Computed values

Compound & Space group & System & Theory & Formation energy [eV atom⁻¹] \\
\hline
tetragonal MgSiAsP & P$\bar{4}$ & 2/2 superlattice & GGA-PBEsol & -0.35 \\